{"compound": "Cd2Mg7ZnTe10", "space_group": "Pm", "method": "LDA", "remark": "doubtful: it includes the strain energy of another functional's geometry", "mixing enthalpy with respect to R3m CdZn4Te5 and R3m CdMg4Te5 [meV atom⁻¹]": 5.981}